r²SCAN predicts that an As substitutional on Te (As<sub>Te</sub>) (site 3 of 8) in cadmium zinc telluride (Cd<sub>7</sub>ZnTe<sub>8</sub>) (P3m1) (1 in 24) has a calculated E<sub>LUMO</sub> − E<sub>HOMO</sub> of 0.000 eV. PBEsol predicts that an In substitutional on Pt (In<sub>Pt</sub>) in cooperite (PtS) (1 in 16) has a calculated E<sub>LUMO</sub> − E<sub>HOMO</sub> of 0.000 eV. GFN1-xTB (tight binding) predicts that a neutral Ge vacancy (site 4 of 7) in Ge11Si (R3) (48-atom cell) has a calculated E<sub>LUMO</sub> − E<sub>HOMO</sub> of 0.000 eV. LDA gives a neutral Re self-interstitial (Re<sub>i</sub>) in Re<sub>2</sub>SeTe<sub>3</sub> (P-1) (36-atom cell) a calculated E<sub>LUMO</sub> − E<sub>HOMO</sub> of 0.000 eV. HISS gives a neutral Zr-on-Ti antisite in a sheet of ZrTi3Se8 (36-atom cell) a calculated E<sub>LUMO</sub> − E<sub>HOMO</sub> of 0.736 eV. HISS predicts that an As substitutional on O (As<sub>O</sub>) in rubidium lithium oxide (RbLiO) (Pnma) (1 in 8) has a calculated E<sub>LUMO</sub> − E<sub>HOMO</sub> of 1.478 eV, a total spin moment per cell of 1 μ_B and a maximum atom-resolved spin moment of 0.461 μ_B. HSE06 predicts that a Cl substitutional on O (Cl<sub>O</sub>) (site 2 of 2) in ReO<sub>2</sub>F<sub>3</sub> (P2<sub>1</sub>/c) (1 in 16) has a calculated E<sub>LUMO</sub> − E<sub>HOMO</sub> of 2.621 eV and a total spin moment per cell of 1 μ_B. r²SCAN gives a Sn substitutional on Bi (Sn<sub>Bi</sub>) in intermetallic InBi (P6<sub>3</sub>mc) (1 in 18) a calculated E<sub>LUMO</sub> − E<sub>HOMO</sub> of 0.000 eV. HSE06 gives an As substitutional on S (As<sub>S</sub>) (site 1 of 3) in lanthanum chromium aluminum sulfide (La<sub>3</sub>CrAlS<sub>7</sub>) (P6<sub>3</sub>) (1 in 14) (remark: doubtful: the run may have ended in a false, metastable or unconverged electronic or spin state) a calculated E<sub>LUMO</sub> − E<sub>HOMO</sub> of 0.000 eV. r²SCAN predicts that a Sn substitutional on In (Sn<sub>In</sub>) (next to 4 As) in InAlPAs (R3m) (25% Sn) has a calculated E<sub>LUMO</sub> − E<sub>HOMO</sub> of 0.000 eV. vdW-DF-cx predicts that a Na substitutional on Li (Na<sub>Li</sub>) (next to 4 Li and 4 Si) in lithium magnesium silicide (Li<sub>2</sub>MgSi) (F-43m) (1 in 32) has a calculated E<sub>LUMO</sub> − E<sub>HOMO</sub> of 0.109 eV. revM11 predicts that a neutral Cl vacancy defect (Vac<sub>Cl</sub>) in cesium lead chloride (Cs<sub>2</sub>PbCl<sub>6</sub>) (P-3) (27-atom cell) has a calculated E<sub>LUMO</sub> − E<sub>HOMO</sub> of 5.501 eV, a total spin moment per cell of 1 μ_B and a maximum atom-resolved spin moment of 0.233 μ_B.